## intermetallic Hf3TiNi4Sn4 (P-43m)
PBEsol results
computed band gap: 0.40 eV